First-principles data

rhombohedral AgTi₃S₆ [No. 148] by r2SCAN → unscreened plasma energy of free electrons 2.27 eV, least unscreened plasma energy over polarisations 1.22 eV, lowest plasmon 0.69 eV, width of clear window above plasmon 0.00 eV, sunlight absorbed by an opaque piece 65 %, daylight through a 10 nm film 45 %
monoclinic Ra₃U₄O₁₂ [No. 12] by r2SCAN+U → volume 18.2 Å³/atom
rhombohedral LaRhPd₂Al₄ [No. 166] by r2SCAN → volume 18.0 Å³/atom
orthorhombic Ba₃(BO₃)₂ [No. 58] by r2SCAN → distance to the next valence band 0.08 eV
PdTi6N4 [Cmcm] by r2SCAN → mean Bader basin volume (Pd) 23.2 Å³, mean Bader basin volume (Ti) 9.2 Å³, mean Bader basin volume (N) 11.7 Å³
monoclinic KTl₂NpBr₆ [No. 14] by r2SCAN+U → net moment 0.40 μB/atom
orthorhombic LiCoBr₃ [No. 40] by r2SCAN+U+rVV10 → hole density of states mass 3.9 m_e, effective density of valence states at 300 K 2e+20 per cm³, distance to the next valence band of its spin 0.01 eV
tetragonal CrNi₁₄As [No. 123] by r2SCAN → calculated band gap 0.00 eV